{"formula": "FeSi-type ruthenium monosilicide", "sg": "P2_13, #198", "xc": "DFT (r2SCAN)", "lowest ω_opt(Γ) (< 0 if imaginary) [cm⁻¹]": 165.4}
{"formula": "CaZnSn", "sg": "P4/nmm", "xc": "PET-OMAD-S (machine-learned potential)", "lowest ω_opt(Γ) (< 0 if imaginary) [cm⁻¹]": 56.23}
{"formula": "ZnIn2Te4", "sg": "R3m", "xc": "SevenNet-l3i5+D3(BJ) (machine-learned potential)", "lowest ω_opt(Γ) (< 0 if imaginary) [cm⁻¹]": 13.05}
{"formula": "InGaPAs", "sg": "R3m, #160", "case": "(0001) plane strained biaxially by -4.5%, remaining dimensions unchanged", "xc": "DFT (r2SCAN)", "lowest ω_opt(Γ) (< 0 if imaginary) [cm⁻¹]": 38.96}
{"formula": "Sr2CdIn3", "sg": "Cm, #8", "xc": "DFT (PBEsol)", "lowest ω_opt(Γ) (< 0 if imaginary) [cm⁻¹]": 62.06, "electron-phonon coupling strength λ": 0.319, "electron mean free path at 300 K [nm]": 7.856}
{"formula": "Sc4HfTiIn6", "sg": "I4/mmm, #139", "case": "+0.75% biaxial strain parallel to (001)", "xc": "PET-OMat-S (machine-learned potential)", "lowest ω_opt(Γ) (< 0 if imaginary) [cm⁻¹]": 62.61}
{"formula": "Fr4Na4Te3Se", "sg": "I4mm, #107", "case": "+3% strain along [110], no Poisson relaxation", "xc": "PET-MAD-S 1.6 (machine-learned potential)", "lowest ω_opt(Γ) (< 0 if imaginary) [cm⁻¹]": 17.43}
{"formula": "CrTi2SiC4", "sg": "P3m1", "xc": "PET-OMat-S (machine-learned potential)", "lowest ω_opt(Γ) (< 0 if imaginary) [cm⁻¹]": 107.9}
{"formula": "RhCuGa2", "sg": "I-4m2, #119", "xc": "DFT (PBEsol)", "lowest ω_opt(Γ) (< 0 if imaginary) [cm⁻¹]": 89.96}
{"formula": "chalcopyrite zinc germanium arsenide", "case": "+2.4% biaxial strain parallel to (001)", "xc": "DFT (PBEsol)", "lowest ω_opt(Γ) (< 0 if imaginary) [cm⁻¹]": 67.45}
{"formula": "titanium monofluoride (TiF)", "sg": "R-3m, #166", "case": "external pressure of 6 GPa", "xc": "rVV10", "lowest ω_opt(Γ) (< 0 if imaginary) [cm⁻¹]": 144.6}
{"formula": "Mg2CdHg4S7", "sg": "R3m, #160", "case": "+1% biaxial strain parallel to (0001)", "xc": "DFT (PBEsol)", "lowest ω_opt(Γ) (< 0 if imaginary) [cm⁻¹]": 17.21}